Calculated properties

Q: What does PET-OMat-S (machine-learned potential) give for MnPtCu2 (space group No. 139) (uniaxial strain ∥ [110]: +4.5%, transverse dimensions constant)?
A: The lowest optical phonon at the zone centre (negative if imaginary) is 124.0 cm⁻¹.

Task: estimate the hybrid DFT (HSE06) result for Sc6Sn2C (space group No. 225) (remark: doubtful: it includes the strain energy of another functional's geometry).
Answer: formation energy -0.7 eV per atom